Computed values

[MACE-MPA-0 (machine-learned potential)] MnNiCu2 (space group I4/mmm): elastic constant C44 = 96.62 GPa, Poisson's ratio (Hill average) = 0.320, longitudinal speed of sound in a polycrystal = 5.312 km/s, transverse speed of sound in a polycrystal = 2.731 km/s, elastic Debye temperature = 395.0 K
[MACE-MPA-0+D3(BJ) (machine-learned potential)] YSiTe3 (space group P-31m): elastic constant C44 = 8.91 GPa, Poisson's ratio (Hill average) = 0.218
[PET-OMat-S (machine-learned potential)] TaW4Mo4 (space group I4/mmm): elastic constant C44 = 112.2 GPa, Poisson's ratio (Hill average) = 0.298, longitudinal speed of sound in a polycrystal = 5.397 km/s, transverse speed of sound in a polycrystal = 2.896 km/s, elastic Debye temperature = 380.6 K
[MACE-MPA-0 (machine-learned potential)] MnIrSi2 (space group C2/m): elastic constant C44 = 76.71 GPa, Poisson's ratio (Hill average) = 0.363, longitudinal speed of sound in a polycrystal = 5.600 km/s, transverse speed of sound in a polycrystal = 2.594 km/s, elastic Debye temperature = 381.1 K
[MACE-MPA-0 (machine-learned potential)] La2PdO2 (space group I4/mmm): elastic constant C44 = 23.00 GPa, Poisson's ratio (Hill average) = 0.301
[SevenNet-0 (machine-learned potential)] MgCd2Zn3O6 (space group P31m): elastic constant C44 = 28.61 GPa, Poisson's ratio (Hill average) = 0.372, longitudinal speed of sound in a polycrystal = 5.381 km/s, transverse speed of sound in a polycrystal = 2.430 km/s, elastic Debye temperature = 340.0 K
[SevenNet-0 (machine-learned potential)] Y2NiZn (space group P4/mmm): elastic constant C44 = 14.69 GPa, Poisson's ratio (Hill average) = 0.367, longitudinal speed of sound in a polycrystal = 3.896 km/s, transverse speed of sound in a polycrystal = 1.784 km/s, elastic Debye temperature = 216.0 K
[PET-MAD-S 1.6 (machine-learned potential)] ordered MgS0.5Te0.5 (space group P3m1): elastic constant C44 = 15.97 GPa, Poisson's ratio (Hill average) = 0.320, longitudinal speed of sound in a polycrystal = 4.697 km/s, transverse speed of sound in a polycrystal = 2.416 km/s, elastic Debye temperature = 266.1 K
[PET-OMat-S (machine-learned potential)] Hf5MoFe4 (space group P4/mmm): elastic constant C44 = 59.70 GPa, Poisson's ratio (Hill average) = 0.309, longitudinal speed of sound in a polycrystal = 4.582 km/s, transverse speed of sound in a polycrystal = 2.408 km/s, elastic Debye temperature = 318.2 K
[DFT (PBEsol)] AuInSn (space group F-43m): elastic constant C44 = 16.01 GPa, Poisson's ratio (Hill average) = 0.395, longitudinal speed of sound in a polycrystal = 3.134 km/s, transverse speed of sound in a polycrystal = 1.305 km/s, elastic Debye temperature = 152.4 K
[PET-OMAD-S (machine-learned potential)] Mg3Y3Rh2Zn (space group P-62m): elastic constant C44 = 43.42 GPa, Poisson's ratio (Hill average) = 0.320, longitudinal speed of sound in a polycrystal = 4.532 km/s, transverse speed of sound in a polycrystal = 2.333 km/s, elastic Debye temperature = 284.0 K
[MACE-MPA-0 (machine-learned potential)] Cd2HgO3 (space group R-3m): elastic constant C44 = 6.85 GPa, Poisson's ratio (Hill average) = 0.409